{"compound": "Cu3AsS4", "space_group": "P-43m", "method": "DFT-r2SCAN", "formation energy [eV per atom]": -0.27, "experimental value": "Cu3AsS4 (enargite, Pmn21): formation enthalpy = -179 kJ/mol (298.15 K)"}
{"compound": "Li3OBr antiperovskite", "method": "DFT-r2SCAN", "density [g/cm³]": 3.14, "energy above competing phases [meV/atom]": 40, "cohesive energy [eV/atom]": 3.63}
{"compound": "Ba1 Mn2 O4", "space_group": "P2_1/m, monoclinic", "method": "r2SCAN+U, Reuss's bound at 300 K", "Reuss bulk modulus at 300 K by r2SCAN+U [GPa]": 83.3}
{"compound": "LiSr3In", "space_group": "Cmcm", "method": "r2SCAN+rVV10", "ratio of the second-greatest to the greatest of the three principal plasma energies": 0.91, "share of sunlight that a flat surface absorbs [%]": 43, "transmittance of daylight through a film 10 nm thick [%]": 53, "plasmonic quality −ε1/ε2 at 633 nm": 0.81, "reflectance at 633 nm [%]": 58, "contrast of the reflectance between polarisations at 633 nm [points]": 2}
{"compound": "(103) Bi1 Ga1 Sn1 surface", "space_group": "I4mm, tetragonal", "method": "r2SCAN+rVV10", "surface energy [J/m²]": 0.48}
{"compound": "ilmenite-type ZnTiO3", "space_group": "R-3", "method": "G0W0@r2SCAN, with spin-orbit coupling where it matters, at 300 K", "density-of-states mass of the holes by G0W0 [mₑ]": 6.17}
{"compound": "(0001) Re1 Ti2 surface", "space_group": "P-3m1, trigonal", "method": "DFT-r2SCAN", "work function [eV]": 3.58}
{"compound": "(3-2-12) Ca3 N3 Si1 surface", "space_group": "R-3, rhombohedral", "method": "DFT-r2SCAN", "surface energy [J/m²]": 0.93}
{"compound": "Bi1 Cu1 Mg30 O32", "space_group": "P4/mmm, tetragonal", "method": "DFT-HSE06", "net magnetic moment [μB per atom]": 0.00}
{"compound": "P3 S1 Y4", "space_group": "R-3m, rhombohedral", "method": "r2SCAN+rVV10", "formation energy [eV per atom]": -2.04}
{"compound": "Er3 Tl4", "space_group": "R-3, rhombohedral", "method": "DFT-r2SCAN", "remark": "4f moments left out", "net magnetic moment [μB per atom]": 0.00}
{"compound": "(110) Mg1 Se3 Zn2 surface", "space_group": "Cmc2_1, orthorhombic", "method": "DFT-r2SCAN", "surface energy [J/m²]": 0.40}